First-principles data

molybdenum phosphide (MoP) in No. 187, self-supporting film (orientation (0001), thickness 0.8 nm), atomic layers: 5, termination: Mo on both faces by PBEsol on rescaled r2SCAN geometries (remark: not checked against measurements) => per-atom excess energy E_exc vs. bulk (0 K, extra atoms vs. Mo metal) 0.799 eV/atom, 0 K surface excess energy per nominal area with a metallic Mo reservoir for off-stoichiometric atoms 3.58 J/m2
elementary step CCHCCHO* + * → CCHO* + CHC* on Mo(321) by harmonic transition-state theory on rev-vdW-DF2 (remark: this method missed its lab check on barriers) => log10 of the forward rate constant in s⁻¹ at 200 °C 8.4, log10 of the forward rate constant in s⁻¹ at 300 °C 9.3, log10 of the forward rate constant in s⁻¹ at 400 °C 9.9, 300 °C reverse rate constant per site at unit coverages, log10(k/s⁻¹) 2.3
inward fluorine diffusion at TaSi2(10-12) (Si-terminated), F areal density 1.0 nm⁻², from the energetically preferred site in the top 2.15 Å to that 2.15–4.3 Å below the surface by BEEF-vdW on rescaled rev-vdW-DF2 geometries (remark: not checked against measurements; a host atom moved far off its site; the saddle leads to a state with a displaced host atom) => overall energy barrier without zero-point correction 1.23 eV
pristine (0001) face of the α polymorph of Al2O3, ordered monolayer of the phosphonic acid C6H6F9O3P (R-PO(OH)2 → RPO3H* + H*, R = 1H,1H,2H,2H-perfluorohexyl, H* on a surface anion), 2-molecule cell, 2.04 molecules/nm² by rev-vdW-DF2 (remark: protons moved, so the layer isn't quite the equation's product; includes a rearrangement of the surface) => number of tail bonds in the gauche conformation 0 per cell, mean number of adsorbate–substrate bonds 3 per molecule, average distance from the adsorbate's O to the surface Al atoms it is bonded to 1.84 Å
amorphous In-Ga-Zn oxide (In:Ga:Zn = 4:1:1), In atom (neighbours O at 2.02, 2.12, 2.25 and 2.43 Å; H at 1.80 Å; nearest metal In at 3.27 Å; 1.8 Å from the defect) at an O vacancy holding one H (charge 0; as H on metal; the missing O was bonded to 3 In and 1 Ga; nearest metals In at 2.1 Å, In at 2.4 Å, Ga at 2.6 Å, In at 3.0 Å and In at 3.0 Å) by HSE06 on r2SCAN geometries (remark: a learned potential made the glass; this form is never the stable one in HSE06) => integrated s spin density within the atom's PAW sphere 0.005 electrons, p-projected spin density integrated over the atomic PAW sphere 0.005 electrons, spin-up minus spin-down d occupation in the atom's PAW sphere 0.001 electrons
N3≡Si• dangling bond near the Si3N4/GaN polar-face interfaces, 5.1 Å into the amorphous Si3N4 from interface 2, the N face, (000-1), of GaN against Si3N4, total charge 0, reaction: Si-H → bare Si + H on a nearby anion by HSE06 + transition-state theory with a kT/h prefactor (remark: one path at one site in one model; more than one step, with one saddle converged; not checked against measurements) => log₁₀ of the forward reaction rate (s⁻¹) including zero-point energy at 125 °C -12.2, log₁₀ of the forward reaction rate (s⁻¹) including zero-point energy at 400 °C -1.7, log10 of the ZPE-corrected reverse rate constant in s⁻¹ at 125 °C 6.6, log10 of the ZPE-corrected reverse rate constant in s⁻¹ at 400 °C 9.4
gaseous GeO, name: germanium monoxide by PBE0-D3(BJ)//ωB97X-D3(BJ) => vertical ionization potential 10.99 eV
an adlayer of CH3C on Co/Si-terminated CoSi2(110), 1.21 nm² cell by RPBE//rev-vdW-DF2 (remark: not checked against measurements; the surface itself rearranges; a forced packing, past saturation) => mean energy of formation per adsorbate from CH4(g) and H2(g) at 10.7 per nm² 3.48 eV